DFT results

compound, system, functional, remark, decadic logarithm of k∞ in s⁻¹ at a temperature of 200 °C, decadic logarithm of k∞ in s⁻¹ at a temperature of 300 °C, decadic logarithm of k∞ in s⁻¹ at a temperature of 400 °C
the gas-phase reaction Hf(MeCp)Et3 → Hf(MeCp)HEt2 + C2H4, -, transition-state theory on ωB97M-V, not checked against measurements; the saddle lies below the separated products, -0.7, 1.5, 3.2
gas-phase reaction SiCl3(NHEt) → SiHCl3 + HN=CHMe, -, transition-state theory on PBE0-D3(BJ), not checked against measurements, -19.2, -13.6, -9.7
gas-phase reaction Hf(NMe2)4 → HfH(NMe2)3 + MeN=CH2, -, transition-state theory on ωB97M-V//PBE0-D3(BJ), not checked against measurements; the saddle lies below the separated products, -6.7, -3.3, -0.8
gas-phase reaction InH2(OiPr) → InH3 + Me2CO, -, transition-state theory on ωB97M-V//PBE0-D3(BJ), not checked against measurements, 2.0, 3.9, 5.3
gas-phase reaction Sn(tBu)4 → SnH(tBu)3 + Me2C=CH2, -, transition-state theory on ωB97M(2)//PBE0-D3(BJ), not checked against measurements, -24.2, -17.4, -12.6
gas-phase reaction GaH2(NMe2) → GaH3 + MeN=CH2, -, transition-state theory on ωB97M(2)//PBE0-D3(BJ), not checked against measurements, -5.1, -1.8, 0.5
gas-phase reaction ZnMe(nBu) → ZnHMe + C4H8, C4H8: 1-butene, transition-state theory on CCSD(T)//PBE0-D3(BJ), not checked against measurements, -7.4, -3.9, -1.3
gas-phase reaction Hf(iPr)4 → HfH(iPr)3 + propene, -, transition-state theory on r²SCAN-D4//PBE0-D3(BJ), not checked against measurements; the saddle lies below the separated products, 0.3, 2.4, 4.0
gas-phase reaction SnH3(NHMe) → SnH4 + HN=CH2, -, transition-state theory on ωB97M-V//PBE0-D3(BJ), not checked against measurements, -17.5, -12.2, -8.5
gas-phase reaction ZnH(OEt) → ZnH(OH) + C2H4, -, transition-state theory on r²SCAN-D4//PBE0-D3(BJ), not checked against measurements, -13.2, -8.5, -5.2
the gas-phase reaction GaH2(OEt) → GaH + EtOH, -, transition-state theory on ωB97M-V//PBE0-D3(BJ), not checked against measurements, -12.7, -8.1, -4.9
gas-phase reaction WO2HBr → WO2 + HBr, -, transition-state theory on CCSD(T)//PBE0-D3(BJ), not checked against measurements; the saddle lies below the separated products, -22.5, -15.7, -10.9
gas-phase reaction Ga(OEt)3 → Ga(OH)(OEt)2 + C2H4, -, transition-state theory on ωB97M-V//PBE0-D3(BJ), not checked against measurements, -14.6, -9.5, -6.0
the gas-phase reaction AlMe2(NHtBu) → AlMe2(NH2) + Me2C=CH2, -, transition-state theory on PBE0-D3(BJ), not checked against measurements, -18.6, -13.0, -9.0
gas-phase reaction SiCl3(OiPr) → SiHCl3 + Me2CO, -, transition-state theory on PBE0-D3(BJ), not checked against measurements, -17.8, -12.3, -8.5
the gas-phase reaction Zr(NHMe)4 → ZrH(NHMe)3 + HN=CH2, -, transition-state theory on r²SCAN-D4//ωB97M-V, not checked against measurements; the saddle lies below the separated products, -5.7, -2.5, -0.2